Calculated properties

DLPNO-CCSD(T)/CBS//B3LYP-D4 plus ωB97M-V/SMD solvation predicts that the aqueous cleavage of the Si-Si bond of Si(SiH3)(OH)2-SiH3 (a cluster model of silicon) by F⁻ (no further explicit waters, etchant at 1 mol/L, associative path) (remark: this method missed its lab check; the change with temperature is unreliable; with so few waters the barrier may be far off) has a lg(k/s⁻¹) per bond from Eyring theory at 80 °C and c(etchant) = 1 mol/L of 9.9.
r2SCAN+rVV10 gives monoclinic (P21/c) Hf0.5Zr0.5O2 (clamped to the polar phase's (011) plane at -1% biaxial strain, in its own lowest orientation, one quasi-random Hf16Zr16O64 cell) (remark: not checked against measurements) a calculated E_g of 4.5 eV.